the study of a defect in HSE06 (with r2SCAN's lattice and size correction) gives a substitutional F impurity at the O site in wolframite-type magnesium molybdate a HSE06 depth of the defect's deepest level from the nearer band edge of 0.79 eV and a HSE06 depth of the F donor level below the CBM of 0.79 eV.
r2SCAN predicts that the (311) surface of RuGa2 (Fddd) has a work function of 4.63 eV.
r2SCAN gives one-dimensional long-period superstructure PdCu3 (P4/mmm, no. 123) a ΔEf of -0.10 eV/atom.
r2SCAN+rVV10 predicts that tetragonal Y5SbTe4 (I4/mmm, no. 139) has a volume of 29.2 Å^3/atom.